Computed values

[r²SCAN] Nb2Cr4Si5 [Ibam]: occupation n_4d per Nb atom = 4.5, occupied Nb 4d band centre relative to EF = -2.92 eV, occupation n_3d per Cr atom = 5.3, occupied Cr 3d band centre relative to EF = -2.33 eV, occupation n_3p per Si atom = 2.8, occupied Si 3p band centre relative to EF = -4.33 eV
[r2SCAN shifted to the HSE06 gap] La2CdO2S2 [P42/nmc, No. 137]: static index of refraction (electronic only) = 2.28, high-frequency dielectric constant ε∞ = 5.22, n(589 nm) = 2.38, optical birefringence (λ → ∞) = 0.031, refractive-index anisotropy at 589 nm = 0.038, Abbe coefficient = 17
[r²SCAN] LaRhAsF [P4/nmm, No. 129]: small-sphere absorption in water over the 400–700 nm range = 15 μm²/μm³, small-sphere absorption in water over the 700–1350 nm range = 5.5 μm²/μm³
[r²SCAN] Ba5(BO3)3F [Pnma]: formation energy relative to the convex hull = 0.0 meV/atom, cohesion energy = 6.21 eV/atom, crystallographic density Dx = 5.02 g/cm³
[r²SCAN] V2CoIr2CuAl2 [P-4m2, No. 115]: reflectivity (450 nm) = 53 %, reflectivity (550 nm) = 47 %, reflectivity (633 nm) = 44 %, reflectivity (650 nm) = 43 %
[r²SCAN] La2CuSi [Amm2, No. 38]: d ln M/d ln V = 1.36, bulk modulus B = 51.3 GPa
[r²SCAN] Pt4AgZn5 [P4/mmm]: mean Pt Bader volume = 18.3 Å3, mean Ag Bader volume = 17.8 Å3, mean Zn Bader volume = 10.8 Å3
[r²SCAN] La2Cu4Ga3Sn [P-4m2, No. 115]: D(EF) = 0.49 per eV per atom
[r²SCAN] FeCuZn6 [P4/mmm, No. 123]: second-order elastic constant C11 = 153 GPa, second-order elastic constant C12 = 93.5 GPa, second-order elastic constant C13 = 101 GPa, second-order elastic constant C33 = 150 GPa, second-order elastic constant C44 = 65.8 GPa, second-order elastic constant C66 = 72.9 GPa
[r²SCAN] Pt8Si2B [C2/m, No. 12]: imaginary dielectric function ε2 (interband only) at 0.5 eV = 119, imaginary dielectric function ε2 (interband only) at 0.75 eV = 52, imaginary dielectric function ε2 (interband only) at 1 eV = 26, imaginary dielectric function ε2 (interband only) at 1.25 eV = 19, imaginary dielectric function ε2 (interband only) at 1.5 eV = 16, imaginary dielectric function ε2 (interband only) at 2 eV = 22
[r2SCAN+rVV10] Ba2RhCu [R3m, No. 160]: absorptive part ε2 of the interband dielectric function averaged from 800 to 2500 nm = 24
[r²SCAN] TiCoRhCu [Pmmm, No. 47]: L* (CIELAB colour) = 85, colour parameter a* = -1, CIELAB yellow-blue coordinate b* = -1, C* (CIELAB color) = 1